Calculated properties

Crystal  Symmetry  System  Functional  Energy of filled surface states above the top of the valence band [eV]  Scalar surface stress ½ Tr f (positive if tensile) [N/m]
triclinic Zr₃Y₄O₁₂  P1̄  (0 0 1) surface, terminated by 2 O over Zr  r2SCAN  0.56  -1.6